Computed values

TaRb<sub>3</sub>Te<sub>4</sub> (space group I-43m, #217) by PET-OMat-S (machine-learned potential) (remark: without LO-TO splitting) → top zone-centre optical mode 202 1/cm
VZrTiTe<sub>6</sub> (space group Cm, #8), under biaxial strain of +1.6% in the (001) plane by r2SCAN+rVV10 → atomic volume 29 Å³/atom